thermal ALD cycle Ti(CH$_{3}$)Cl$_{3}$ → purge → SiH$_{4}$ → purge → H$_{2}$ → purge for Ti$_{5}$Si$_{3}$ on the Si/Ti-terminated (0001) surface of Ti$_{5}$Si$_{3}$, doses: 10 Pa for 2 s then 100 Pa for 10 s then 100 Pa for 10 s, with 5 s purges by a mean-field microkinetic model on r2SCAN+rVV10//rev-vdW-DF2 (worse than guessing on published processes) (remark: this model missed its lab check; growth from the precursor alone may be false; the model has no sink for the precursor's carbon, so any that stays limits growth; saturation is unsure, as dense layers rebuild the surface; no growth of Ti5Si3, with solid TiC favoured; that may be false, as this functional puts deposition too far uphill; the outcome rests on a by-product's vapour pressure, which is very unsure) → net number of Si atoms deposited per unit area per cycle at 200 °C 0.022 atoms/nm², net number of Ti atoms deposited per unit area per cycle at 200 °C 0.00 atoms/nm²